DFT results

formula	symmetry	case	functional	isotropic surface stress f (tensile positive) [N/m]
marcasite-type nickel diarsenide(101) surface	-	terminated by As over Ni	r2SCAN	0.0
Ca2FePtO6	P21/c	(10-1) surface, ending in 2 O over O	r2SCAN	0.6
Ge3As2Se6	R-3m	(01-18) surface, ending in half a plane of Ge over Se, Ge, Se and As	r²SCAN+rVV10	-0.5
Mn3FeCo4(101) surface	P4/mmm, No. 123	terminated by a half layer of Fe over Co	r2SCAN	1.3